Simulation summary

DFT (r2SCAN) predicts that Rb₂ThSi₃O₉ (space group P6₃/m, #176) has a mass per unit volume of 4.25 g cm⁻³, an energy relative to competing phases of -27 meV per atom and a cohesive energy of 6.25 eV atom⁻¹.
DFT (r2SCAN) gives TaFeB (space group P-62m) a mass per unit volume of 12.51 g cm⁻³, an energy relative to competing phases of 29 meV per atom, a cohesive energy of 6.81 eV atom⁻¹ and a total density of states (TDOS) at EF of 0.39 per eV per atom.
r2SCAN+rVV10 gives beta-MgCl₂ a mass per unit volume of 2.39 g cm⁻³, an energy relative to competing phases of -1445 meV per atom and a cohesive energy of 3.71 eV atom⁻¹. As measured, MgCl2 (R-3m) has a cohesive energy of 1032.4 kJ/mol (298 K). As measured, MgCl2 (rhombohedral, R-3m) has a density of 2.32 g/cm³.
DFT (r2SCAN) predicts that Sc₇V₈TcO₃₂ (space group C2, #5) has a mass per unit volume of 4.43 g cm⁻³, an energy relative to competing phases of 59 meV per atom and a cohesive energy of 6.35 eV atom⁻¹.